DFT results

Compound	Space group	System	Functional	Remark	Result	measured
MnP-type palladium monogermanide	-	(010) surface plane, 7.2 Å thick film	GGA-PBE	doubtful: it includes the strain energy of another functional's geometry	surface energy per unit area 1.12 J/m²	-
RuAg	P-6m2	(11-20) surface plane, 5.4 Å thick film	r²SCAN	-	N(E) within ~0.2 eV of EF 1.128 states/eV per atom	-
Cd5S2Se2Te	I-4m2	(100) surface plane, 4.3 Å thick film	GGA-PBE	-	conduction band minimum below the vacuum level 3.51 eV	-
khatyrkite (CuAl2)	-	(101) surface plane, 7.6 Å thick film	GGA-PBE	-	nearest-neighbor distance averaged over all atoms 2.514 Å; z_max − z_min of the slab's atomic positions 6.275 Å; minimum distance between any two atoms 2.450 Å	-
Al2GaPAs2	Imm2	(010) surface plane, 6.0 Å thick film	PBE+SOC	-	ionization potential (IP) 5.35 eV	-
AlInAsSb	R3m	(11-20) surface plane, 6.5 Å thick film	GGA-PBEsol	doubtful: the gap is so narrow that the bands may be crossed or inverted	theoretical electronic band gap 0.10 eV	-
CoCuSi4	R-3m	-	DFT-LDA	-	N(E) within ~0.4 eV of EF 0.286 states/eV per atom	-
Ga2AsSb	P3m1	(11-20) surface, 8.4 Å film	HSE06+D4	-	theoretical electronic band gap 1.65 eV	bulk GaAs0.5Sb0.5 (alloy, F-43m): band gap 0.81 eV
Al3In3P2Sb4	P3m1	Si on the P site (Si_P) (next to 4 Al), 16.7% Si-doped	GGA-PBE	doubtful	net magnetic moment of the simulation cell (spin only) 0.498 Bohr magnetons; maximum spin magnetic moment on a single atom 0.021 Bohr magnetons	-
Cr2I2ClBr3	-	sheet	r²SCAN	-	theoretical electronic band gap 1.73 eV	-
Ga3InSe3S	P3m1	neutral vacancy on the S sublattice (V_S), biaxial ε∥ = +2%, (0001) plane in the ordered lattice's basis, cell size 32 atoms, μi at pure-element values	PBE+D4	doubtful: it includes the strain energy of another functional's geometry	E_form 3.56 eV	-
HfZrN2	I41/amd	(001) surface, 6.8 Å film	GGA-PBEsol	-	electron work function 2.36 eV	-
AlCuAg	P3m1	neutral antisite Ag on the Cu sublattice (Ag_Cu), 27-atom supercell, referenced to the pure elements	DFT-LDA	doubtful: it includes the strain energy of another functional's geometry	E_form -0.13 eV	-
ordered W0.5Mo0.5O3	Pm	sheet, layer count 2	rVV10	-	cleavage energy 0.47 J/m²	-
PbCdNa2	F-43m	neutral antisite Pb on the Cd sublattice (Pb_Cd), 32-atom supercell, referenced to the pure elements	GGA-PBE	-	E_form 0.29 eV	-
Ru4GeP	P4mm	-	optB86b-vdW	-	atomic volume 14.2 A^3/atom	-